First-principles data

* monoclinic Ru2FeCrTa2 (C2/m), +1.5% strain applied along the [100] axis: r²SCAN (remark: doubtful) longest distance from Ta to its first shell of neighbours 3.090 Å, mean transverse strain -0.387 %
* orthorhombic AlRu3Ni4 (Pmmm): r²SCAN density of states within about 0.2 eV of the Fermi level 1.115 states/eV per atom
* orthorhombic AuTi4 (Fmmm): GGA-PBEsol (remark: doubtful: it relaxed to a cell whose proportions differ from the given one's by over 8%) formation energy -0.19 eV per atom
* simple cubic Si: DFT-LDA (remark: doubtful) mean Fermi velocity 13.02 10⁵ m/s